Simulation summary

[DFT-HSE06] tetragonal GdLu₂Al₅O₁₂ (space group I4₁22): calculated electronic band gap = 6.3 eV
[DFT-r2SCAN] hexagonal HfV₂O₇ (space group P6₃/mmc): enthalpy of formation = -2.9 eV per atom
[DFT-r2SCAN] Ni13Pd2 (space group P-1), (20-1) surface: surface energy σ = 2.0 J/m^2
[DFT-r2SCAN] hexagonal Ca₆RhCu₅As₆(112̄3) surface (space group P6̄2m): surface energy σ = 1.0 J/m^2
[band alignment (HSE06, as a correction to r2SCAN)] orthorhombic LaHfTaO₆(1 0 0) surface (space group Pna2₁), against: SiC: HSE06 conduction band offset relative to cubic SiC = 2.60 eV, HSE06 VBO for holes coming from cubic SiC = 0.93 eV, lowest charge-carrier barrier from cubic-phase SiC with the HSE06 hybrid functional = 0.93 eV
[r2SCAN+rVV10] monoclinic CsNaPtTe₃ (space group P2₁/m): V/N = 37 Å^3/atom
[DFT-r2SCAN] monoclinic GaZr₄P₂Te₄ (space group P2/m): G-modulus = 36 GPa, modulus of elasticity = 84 GPa
[DFT-r2SCAN] cubic Hf₄ReOs₃ (space group Im3̄m): enthalpy of formation = -0.7 eV per atom